With TASK, we obtain for PbAl2HfO6 (Amm2) a median of the optical transition energies of 9.843 eV.
With HSE06 hybrid DFT, we obtain for NaTiS2 (P-3m1) an incompressibility of 69 GPa.